Simulation summary

Calculations on a-(In2O3)0.299(Ga2O3)0.194(SnO2)0.343(ZnO)0.164 with r²SCAN+rVV10 (remark: a learned potential made the glass) yield a mean Born charge (Ga) of 3.02 e, a mean Born charge (In) of 3.27 e, a mean Born charge (O) of -2.09 e, a mean Born charge (Sn) of 4.02 e and a mean Born charge (Zn) of 2.17 e.